First-principles data

DFT (PBEsol) run on Ca3La3Cd2 (space group R-3m) finished: Debye temperature ΘD from the average sound velocity = 152.7 K
rev-vdW-DF2 run on boron nitride (BN) (space group Fmm2), free-standing 2D crystal, 5 layers thick finished: cleavage energy = 0.4 J/m^2